[r2SCAN] Au₉Ag₂Mg in P4/mmm: imaginary part of the dielectric constant due to interband transitions at 3 eV = 8.6, imaginary part of the dielectric constant due to interband transitions at 5 eV = 4.2
[r2SCAN] Y2FeAgC in P4/mmm: imaginary part of the dielectric constant due to interband transitions at 0.5 eV = 50, imaginary part of the dielectric constant due to interband transitions at 0.75 eV = 29, imaginary part of the dielectric constant due to interband transitions at 1 eV = 21, imaginary part of the dielectric constant due to interband transitions at 1.25 eV = 13, imaginary part of the dielectric constant due to interband transitions at 1.5 eV = 10, imaginary part of the dielectric constant due to interband transitions at 2 eV = 15